Computed values

At the HISS level, an O vacancy with added 2 H near the interface of amorphous Al2O3 on bixbyite In2O3(001) (2.4 Å into the bixbyite In2O3 from interface 1) (remark: one site in one model; a metastable level in HSE06; the passivant doesn't stay bonded at the defect; a nearby site is lower; a lower state of another sort isn't counted; its depth differs with its charge; the same calculation in HSE06 missed its lab check) shows a +4/+3 transition level above the VBM of bixbyite In2O3 of 3.23 eV.